{"formula": "TiVSi4", "sg": "No. 38", "xc": "AM05", "mean density of states in a window of roughly ±0.2 eV centred on E_F [states/eV per atom]": 0.507}
{"formula": "GeO2", "case": "film with its surfaces parallel to the (001) planes, about 9 Å thick, with S for the outermost O", "xc": "rev-vdW-DF2", "mean density of states in a window of roughly ±0.2 eV centred on E_F [states/eV per atom]": 0.082}
{"formula": "WMo2", "sg": "I4/mmm", "case": "(001) surface, 4.7 Å film", "xc": "LDA", "mean density of states in a window of roughly ±0.2 eV centred on E_F [states/eV per atom]": 2.034}
{"formula": "TiNbO4", "sg": "No. 30", "case": "(010) surface, 7.0 Å film", "xc": "PBE", "mean density of states in a window of roughly ±0.2 eV centred on E_F [states/eV per atom]": 0.420, "spin polarization near the Fermi level [%]": -8.68, "maximum local spin moment [μB]": 0.122}
{"formula": "Ti4CN3", "sg": "C2/m", "xc": "PBEsol", "mean density of states in a window of roughly ±0.2 eV centred on E_F [states/eV per atom]": 0.359}
{"formula": "Ca2PtZn", "sg": "No. 38", "xc": "PBEsol", "mean density of states in a window of roughly ±0.2 eV centred on E_F [states/eV per atom]": 0.564, "average Fermi velocity [10⁵ m/s]": 4.876}
{"formula": "NiIn2", "sg": "No. 140", "case": "(101) surface, 4.2 Å film", "xc": "r2SCAN", "remark": "doubtful", "mean density of states in a window of roughly ±0.2 eV centred on E_F [states/eV per atom]": 0.784}
{"formula": "Co", "case": "film with its surfaces parallel to the (111) planes, about 8 Å thick, with Au for the outermost Co", "xc": "RPBE", "mean density of states in a window of roughly ±0.2 eV centred on E_F [states/eV per atom]": 0.406, "spin polarization near the Fermi level [%]": -38.94, "maximum local spin moment [μB]": 1.665}